Computed values

With r2SCAN-D4//ωB97X-D3(BJ), we obtain for the gas-phase EI fragmentation SnCl3(OCH2CF3) + e⁻ → [SnCl2(OCH2CF3)]⁺ (rearrangement ion) + Cl + 2e⁻ (remark: not checked against measurements) a thermochemical threshold at 0 K of 11.67 eV.
Calculations on tetrakis(dimethylamido)hafnium adsorbed on surface-hydroxylated (-111)-oriented monoclinic HfO2 carrying 2.3 terminally bound and 2.3 bridged OH per nm² (supercell area of 1.31 nm²) with r2SCAN+rVV10 yield a shortest distance from the molecule's Hf to the surface's O of 2.14 angstrom, a shortest distance from the molecule's N to the surface's Hf of 2.35 angstrom, a shortest distance from the molecule's N to the surface's H of 1.75 angstrom, a Δd_max(Hf–N)/d0 upon adsorption of 15 % and a net molecular charge in the adsorbed state (Bader partitioning) of 0.11 e.
With r²SCAN, we obtain for F at the Ir(111)‖3C-SiC(111) coincidence interface, SiC being Si-terminated (interfacial solute density of one atom per 0.77 nm², 4:3 surface cells in coincidence at 30°, SiC side strained by 1.9% and 1.9%) (remark: not checked against measurements; an idealized interface, with no sites tried inside the SiC) a ΔE_seg for the most stable segregation site, bulk Ir substitutional reference (negative = attractive) of -2.62 eV.
Calculations on the gas-phase dissociation TaCl5(NMe3)⁻ → TaCl4(NMe3)⁻ + Cl with ωB97M-V//ωB97X-D3(BJ) (remark: not checked against measurements) yield a 0 K dissociation energy of 4.23 eV.
Calculations on the gas-phase reaction Si(NMe2)3(OtBu) → Si(NMe2)2(OtBu) + NMe2 with r2SCAN-D4//PBE0-D3(BJ) (remark: not checked against measurements) yield an enthalpy of bond dissociation at 298 K of 375.5 kJ mol⁻¹.
Calculations on polar orthorhombic (Pca21) Hf0.5Zr0.5O2 with S on 3.12% of the anion sites (fully relaxed, single Hf16Zr16O62S2 SQS) with GGA-PBEsol (remark: not checked against measurements) yield a lattice constant a of 5.271 angstrom, a unit-cell edge b of 5.071 angstrom and a c lattice parameter of 5.067 angstrom.
Calculations on the reaction Ru(tmm)(CO)3 → C7H5O3Ru* + H* (by C-H scission; Ru(tmm)(CO)3 = tricarbonyl(trimethylenemethane)ruthenium) at a full inhibitor layer of butanethiol (bound by BuSH → C4H9S* + ½ H2; 5.9 per nm²), less one molecule per cell, on bare Mo(110) slab (1.54 nm² surface unit cell, gas-phase pressure of 10 Pa) with transition-state theory on r2SCAN+rVV10 (remark: not checked against measurements; an unconfirmed saddle; assumes that the H is carried off; with estimated vibrations) yield a log10 of the net rate per site in s⁻¹ at 150 °C, for this reaction in the absence of competing ones of -6.1, a log10 of the net rate per site in s⁻¹ at 250 °C, for this reaction in the absence of competing ones of -5.5 and a log10 of the net rate per site in s⁻¹ at 350 °C, for this reaction in the absence of competing ones of -5.1.
With harmonic transition-state theory on r2SCAN+rVV10//rev-vdW-DF2, we obtain for the fragmentation of adsorbed W(CH3)4 into W(CH3)3 and CH3 adspecies on Si-terminated t-WSi2(112) (remark: the same calculation in rev-vdW-DF2 missed its lab check on barriers; no saddle, as the path falls straight to the products) a decadic logarithm of the forward rate coefficient in s⁻¹ at 200 °C of 11.5, a decadic logarithm of the forward rate coefficient in s⁻¹ at 300 °C of 11.7, a decadic logarithm of the forward rate coefficient in s⁻¹ at 400 °C of 11.8 and a common logarithm of the rate constant of the back reaction in s⁻¹ per site, at 300 °C and unit coverages of 0.6.
With rev-vdW-DF2, we obtain for Mo((CH3)3CNH)((CH3)3CN)(NH3) adsorbed on Mo/N-terminated β-Mo2N(001) (remark: the program warned about an electronic state) a net charge of the adsorbed species by Bader analysis of -0.38 e, a Δφ on adsorption at 1.62 nm² per adsorbate of -1.14 eV and a highest harmonic vibrational frequency of the adsorbate of 3427 cm⁻¹.
Calculations on the gas-phase ion-pair formation e⁻ + AlH(NEtMe2) → Al(NEtMe2)⁺ + H⁻ + e⁻ with PBE0-D3(BJ)//ωB97X-D3(BJ) (remark: not checked against measurements) yield a thermochemical threshold at 0 K of 7.02 eV.
Calculations on an O vacancy holding one H in amorphous In-Ga-Zn oxide (In:Ga:Zn = 3:1:1) (mean over sites, Fermi level at the conduction band minimum, against ½O2 and ½H2) with HISS (remark: a learned potential made the glass; not checked against measurements) yield a defect formation energy E^f[X^q] for q = +1 of 3.26 eV.
With scalar-relativistic PBE0, we obtain for an isolated system of one neutral tungsten atom and one neutral rhenium atom (lowest electronic state found, relative to the separated-atom limit) (remark: not checked against measurements) an interaction energy at a separation of 0.45 Å of 7325.0 eV, an interaction energy at a separation of 0.5 Å of 5146.7 eV, an interaction energy at a separation of 0.6 Å of 2597.1 eV, an interaction energy at a separation of 0.7 Å of 1401.1 eV, an interaction energy at a separation of 0.8 Å of 790.6 eV and an interaction energy at a separation of 0.9 Å of 457.4 eV.
Calculations on the gas-phase dissociative electron attachment e⁻ + Sb(SiMe3)3 → Sb(SiMe3)2⁻ + SiMe3 with PBE0-D3(BJ)//ωB97X-D3(BJ) (remark: not checked against measurements) yield a thermochemical threshold at 0 K of 1.06 eV.
With r²SCAN, we obtain for an In atom (with a share of the trapped electrons; neighbours O at 2.21, 2.21, 2.24 and 2.29 Å; nearest metal In at 3.14 Å; 1.76 Å from the defect) at an O vacancy (charge 0; the missing O was bonded to 3 In; nearest metals In at 1.8 Å, In at 1.9 Å, In at 2.3 Å, Ga at 3.2 Å and Zn at 3.6 Å) in amorphous InGaZnO4 with a low mass density of 4.75 g cm⁻³ (remark: such values missed their lab check, which had only other elements; a learned potential made the glass) a ¹¹⁵In quadrupolar coupling constant C_Q of -112 MHz and an asymmetry parameter η of the electric field gradient tensor of 0.38.
Calculations on an O atom (bonded to 1 In, 1 Ga and 1 Zn; 3.62 Å from the defect) at interstitial H (charge -1; as a hydroxyl; nearest metals Ga at 2.4 Å, Zn at 2.7 Å, Ga at 2.9 Å, In at 3.1 Å and In at 3.2 Å) in amorphous multicomponent oxide with In, Ga and Zn cations in a mole ratio of 1:3:2 with r²SCAN (remark: such values missed their lab check; a learned potential made the glass; metals trap two of the electrons, and in HSE06 such forms are almost never as stable as charge +1; includes a lasting rearrangement of the glass) yield a C_Q(¹⁷O) of 5.24 MHz and an asymmetry parameter η of the electric field gradient tensor of 0.54.
With r2SCAN-D4//ωB97X-D3(BJ), we obtain for the reaction CoCl(OH)(g) + e⁻ → Co(OH)(g) + Cl⁻(g) (remark: not checked against measurements) a thermochemical threshold at 0 K of 0.97 eV.
With HISS, we obtain for a self-trapped-hole peroxide center with net charge +2 in amorphous In-Ga mixed oxide ([In]:[Ga] = 1:1) (on atoms within a few Å of an O site at the VBM, initial O–In bond lengths 2.04, 2.10 and 2.11 Å) (remark: a learned potential made the glass; not checked against measurements, and a related check on crystals missed; one site in one model) a (0/2+) charge transition level below the CBM of 2.15 eV and a (0/2+) charge transition level above the VBM of 1.36 eV.
With harmonic transition-state theory on rev-vdW-DF2, we obtain for AlH(CH3)2F* + TaF4* → Ta(CH3)F4* + AlH(CH3)F* on Al3Ta(110) (Al termination) (remark: this method missed its lab check on barriers) a log10 of the forward rate coefficient in s⁻¹ per surface site at 200 °C, for unit coverages of the reactants of -3.9, a log10 of the forward rate coefficient in s⁻¹ per surface site at 300 °C, for unit coverages of the reactants of -1.5, a log10 of the forward rate coefficient in s⁻¹ per surface site at 400 °C, for unit coverages of the reactants of 0.3 and a common logarithm of the rate constant of the back reaction in s⁻¹ per site, at 300 °C and unit coverages of 0.1.
Calculations on an isolated system of one neutral sodium atom and one neutral nickel atom (lowest-energy state found, separate α and β spatial orbitals) with scalar-relativistic r2SCAN yield a net number of unpaired electrons at 1 Å of 1, a net number of unpaired electrons at 1.1 Å of 1, a net number of unpaired electrons at 1.2 Å of 1, a net number of unpaired electrons at 1.3 Å of 1, a net number of unpaired electrons at 1.4 Å of 1 and a net number of unpaired electrons at 1.5 Å of 1.
With r²SCAN, we obtain for an O atom (bonded to 4 In; 3.50 Å from the defect) at an O vacancy (charge +2; the missing O was bonded to 3 In; nearest metals In at 2.1 Å, In at 2.2 Å, In at 2.6 Å, In at 2.7 Å and Zn at 3.6 Å) in amorphous multicomponent oxide with In, Ga and Zn cations in a mole ratio of 3:1:2 (remark: not checked against measurements; a learned potential made the glass; without the cell's charged background, about 0.2 eV higher per unit of positive charge; with the core hole its sign may differ) an initial-state contribution to the O 1s binding energy shift from the average over O atoms in the defect-free film of -0.01 eV and a defect-induced initial-state shift in the O 1s binding energy of the same atom of -0.04 eV.
Calculations on the gas-phase dissociative electron attachment e⁻ + SiHF2Br → SiHFBr⁻ + F with PBE0-D3(BJ)//ωB97X-D3(BJ) (remark: not checked against measurements) yield a thermochemical threshold at 0 K of 4.39 eV.
Calculations on the Al-rich antiphase boundary on (1 0 0) with displacement vector 1/2[1 -1 1] in CsCl-type ScAl with r²SCAN (remark: without spin, though a magnetic state lies lower) yield a maximum interstitial hole radius, hole centre to nearest atom centre of 1.93 angstrom.
With r2SCAN+rVV10, we obtain for a free-standing (100) film of 6 cation layers cut from monoclinic (P21/c) ZrO2 (in-plane lattice relaxed, with areas as cut, bare) (remark: not checked against measurements) an interlayer separation Δz between cation planes 1 and 2 (plane 1 at the surface, two-face average) of 2.219 angstrom, an interlayer separation Δz between cation planes 2 and 3 (plane 1 at the surface, two-face average) of 2.813 angstrom and an interlayer separation Δz between cation planes 3 and 4 (plane 1 at the surface, two-face average) of 2.262 angstrom.
With ωB97M-V/SMD//B3LYP-D4, we obtain for the aqueous cleavage of the B-O bond of [B(OH)F2-OSiH3]⁻ (a cluster model of borosilicate glass) by water (helped by H3PO4) (3 more waters included explicitly, 1 mol dm⁻³ etchant, proceeds dissociatively) (remark: this method missed its lab check) a gas-phase electronic energy component of the Gibbs free energy of activation at 25 °C of -97.7 kJ mol⁻¹, a continuum solvation contribution to ΔG‡ at 25 °C of 103.7 kJ mol⁻¹, a ΔZPVE term in ΔG‡ (25 °C) of 8.6 kJ mol⁻¹, a thermal contribution to the activation enthalpy (excluding zero-point energy) at 25 °C of -0.3 kJ mol⁻¹ and an entropy term (-TΔS) of the free energy barrier at 25 °C of 55.0 kJ mol⁻¹.
With PW6B95-D3(BJ)//ωB97X-D3(BJ), we obtain for the gas-phase reaction HfCpCl3 + Si(O)(OSiH3)2 → Hf(OSi(OSiH3)2(cyclo[CHCHCHCHCH]))Cl3 (second reactant: a molecular model of a silanone, which is an Si=O; surface modeled: silica) (remark: not checked against measurements; the new group bends back onto the metal, which a surface may not allow) a ΔHr(T = 298 K) of -219.5 kJ mol⁻¹.
Calculations on the tetragonal (P42/nmc) phase of Hf0.5Zr0.5O2 doped with Y on 18.8% of cation sites, with 4.69% of the O sites vacant for charge compensation (fully relaxed, single Hf13Zr13Y6O61 SQS) with r²SCAN (remark: the same calculation in r2SCAN+rVV10 missed its lab check; the polar phase is strongly distorted; a more distorted form of the stress-free polar phase is lower; the tetragonal cell is distorted, and is tetragonal only on average; nearer to cubic than to tetragonal) yield a ΔE vs. Pca2_1 of -69.0 meV per formula unit.
With r2SCAN+rVV10//rev-vdW-DF2, we obtain for BH2F* → BH2* + F* on W(110) (remark: not checked against measurements) a reaction energy E_rxn, non-interacting separate adsorbates of -0.34 eV.
Calculations on a surface Si atom (bonded to 3 Si, and to Al of the adsorbate; level with the adsorbate-free surface's top heavy atom) beside the adsorbed product of the step Si-H* + AlMe2(OiPr) → Si-AlMe(OiPr)* + CH4 on dimerized Si(100) (2×1) with a monolayer of H, one on each dimer atom (coverage 0.85 × 10¹⁴ cm⁻²) with HSE06 ΔSCF on r2SCAN+rVV10 geometries (remark: its lab check passed, but had no case like this; the product may have lower forms) yield a Si 2p3/2 binding energy (referenced to the vacuum level of the adsorbate-free surface, calibrated to one measured line) of 103.77 eV and a Si 2p3/2 core-level shift with respect to the substrate line of -0.14 eV.
Calculations on near-interface V_N in a SiO2/Si3N4 stack (d = 4.6 Å from interface 1 into a-Si3N4, local coordination 3 × Si) with HSE (remark: one site in one model) yield a total spin moment in charge state -1 of 0.00 μ_B and a smallest Si-Si interatomic distance across the vacant site (charge state -1) of 2.38 angstrom.
Calculations on a phosphorus-for-oxygen substitution in alpha-Al2O3 in R-3c (spin state with total moment 0 μB for defect charge +3 and 1 μB for defect charge +2, metastable form of the defect at charge +2) with HSE (remark: it has rearranged away from the named sites; one charge is never the lowest (negative U); such values missed their lab check) yield an energy released on relaxing charge state +3 from the equilibrium geometry of charge state +2 to its own of 1.53 eV, a S (q = +3, from the q = +2 geometry) of 34, an effective phonon energy at charge +3, +3/+2 configuration coordinate of 38 meV, an energy released on relaxing charge state +2 from the equilibrium geometry of charge state +3 to its own of 1.96 eV, a S (q = +2, from the q = +3 geometry) of 35 and an effective phonon energy at charge +2, +3/+2 configuration coordinate of 50 meV.
With optB88-vdW//rev-vdW-DF2, we obtain for the reaction AlH(CH3)* → Al(CH3)* + H* on Al-terminated θ-CuAl2(001) (remark: the same calculation in rev-vdW-DF2 missed its lab check; the surface itself rearranges) an energy barrier for the surface reaction from the adsorbed initial state of 0.48 eV.
Calculations on the aqueous cleavage of the Si-O bond of SiF3-OSO2OH (a cluster model of SiO2 in sulfuric acid) by HF with H3O⁺ (explicit solvation by 3 extra waters, 1 molar etchant in preassociated form, associative channel) with r2SCAN-D4/SMD//B3LYP-D4 (remark: this method missed its lab check; in ωB97M-V/SMD it lies below a neighboring minimum, so is no barrier from that side) yield a G(TS2) − G(separated reactants) for the Si–O bond-breaking step at 25 °C of -25.7 kJ mol⁻¹.